DFT results

PET-MAD-S 1.6 (machine-learned potential) run on FrPtH2 (space group Cmcm) (remark: without LO-TO splitting) finished: highest-frequency Γ mode without LO–TO splitting = 1625 cm^-1
AM05 run on Sc3GeTe2 (space group P-3m1) finished: heat of formation = -1.08 eV per atom
PBEsol run on KLiSnS2 (space group C2/m), at 1 GPa (remark: without LO-TO splitting) finished: highest-frequency Γ mode without LO–TO splitting = 468 cm^-1
DD-r2SCANH run on NiSnF6 (space group R-3), -1% uniaxial strain along [0001] finished: calculated electronic band gap = 8.53 eV